Compound	Functional	Remark	Trap binding energy [eV]
dissolved hydrogen in rhodium containing 10000 parts per million titanium and held at 150 °C and +0.75 GPa	GGA-PBE	positive pressure is hydrostatic tension	0.0322